Simulation summary

crystal & symmetry & case & functional & remark & result \\
\hline
silicon (100) surface in the 2×1 reconstruction with one hydrogen atom bonded to each dimer atom & - & O atom (bonded to 2 Si of the surface) of reacted MoOCl4 (split into Cl4Mo (on H) and O (on Si)), coverage 0.85 × 10¹⁴ cm⁻² & r2SCAN on r2SCAN+rVV10 geometries & other products may be lower & net Bader charge of the oxygen atom in the ground state -1.63 e; q_Bader(O) with the core hole (hole charge included) -0.95 e; change in adsorbate Bader electron population from the ground state to the core-hole state (overestimates electron transfer) 0.23 \\
amorphous InGaZnO4 with 6.9 OH per nm² & - & surface O atom (bonded to Zn and Ga, and to Ta of the adsorbate; 0.5 Å below the adsorbate-free surface's top heavy atom) beside the adsorbed product of the step O-H* + O-Ta(NMe2)4* → (O)2Ta(NMe2)3* + HNMe2 (earlier: Ta(NMe2)5 binds at O-H and loses NMe2 as HNMe2), coverage 0.86 per nm² & r2SCAN on r2SCAN+rVV10 geometries & one small patch, and a learned potential made the glass; the surface is metastable, as it has a lower form; the product may have lower forms & net Bader charge of the oxygen atom in the ground state -1.28 e; q_Bader(O) with the core hole (hole charge included) -0.81 e \\
monoclinic HfO2(001) between TiN(111) electrodes & - & O atom (bonded to 3 Hf at 2.02 to 2.20 Å; 2.4 Å from the defect's centre; 3.2 Å into the monoclinic HfO2(001) from the electrode's outer plane) at an O vacancy (0.9 Å outside the electrode's outer plane) in a stack & DFT-r2SCAN & one small model of the interface & ground-state net Bader charge on the oxygen atom -1.35 e; number of electrons gained by the core-ionized atom in bands within ~1 eV of E_F 0.00 \\
AlN(10-10) surface with every topmost Al capped by one OH and every topmost N by one H & - & surface O atom (bonded to 2 H and Al; donating 2 H bonds to O; level with the adsorbate-free surface's top heavy atom) beside reacted WF6 (turned into F6OW (with O from the slab, on Al)), coverage 1.08 × 10¹⁴ cm⁻² & r2SCAN on r2SCAN+rVV10 geometries & the surface is metastable, as it has a lower form; other products may be lower & net Bader charge of the oxygen atom in the ground state -1.46 e; q_Bader(O) with the core hole (hole charge included) -0.89 e \\
α-Al2O3(1-102) after hydroxylation, with 4.1 OH/nm² in terminal and 4.1 OH/nm² in bridging positions & - & surface O atom (bonded to 3 Al, and to Hf of the adsorbate; 1.2 Å below the adsorbate-free surface's top heavy atom) beside intact adsorbed HfCl4, coverage 0.82 × 10¹⁴ cm⁻² & r2SCAN on r2SCAN+rVV10 geometries & a bond of the surface opens & net Bader charge of the oxygen atom in the ground state -1.58 e; q_Bader(O) with the core hole (hole charge included) -0.93 e \\
monoclinic hafnia & P21/c, No. 14 & Li–Lu complex (Li_i–Lu_Hf), in the q = 0 charge state & DFT-r2SCAN & - & O Bader charge (mean of 2 atoms, 1.6 Å from defect centre) -1.36 e; Bader effective charge of an individual O atom at a distance of 2.4 Å from the defect center -1.37 e; Bader effective charge of an individual O atom at a distance of 2.6 Å from the defect center -1.37 e; Bader effective charge of an individual O atom at a distance of 2.7 Å from the defect center -1.31 e; O Bader charge (mean of 2 atoms, 2.8 Å from defect centre) -1.34 e; Bader effective charge of an individual O atom at a distance of 3.2 Å from the defect center -1.37 e \\
hydroxylated wurtzite ZnO(10-10), with 3.0 terminal OH, 3.0 bridging OH and 3.0 H2O per nm² & - & O atom (in CHO2; bonded to C, and to Zn of the surface) of reacted HCOOH (split into CHO2 (on Zn) and H (on O)), coverage 0.75 per nm² & r2SCAN on r2SCAN+rVV10 geometries & other products may be lower & net Bader charge of the oxygen atom in the ground state -1.25 e; q_Bader(O) with the core hole (hole charge included) -0.73 e; change in adsorbate Bader electron population from the ground state to the core-hole state (overestimates electron transfer) 0.20 \\
amorphous Ta2O5 with 4.7 OH groups/nm² & - & surface O atom (bonded to Ta, and to Al of the adsorbate; 1.2 Å below the adsorbate-free surface's top heavy atom) beside the adsorbed product of the step O-H* + O-AlEt2* → (O)2AlEt* + C2H6 (earlier: AlEt3 monomer binds at O-H and loses Et as C2H6), coverage 0.79 × 10¹⁴ cm⁻² & r2SCAN on r2SCAN+rVV10 geometries & one small patch, and a learned potential made the glass; the surface is metastable, as it has a lower form; the product may have lower forms & net Bader charge of the oxygen atom in the ground state -1.29 e; q_Bader(O) with the core hole (hole charge included) -0.77 e \\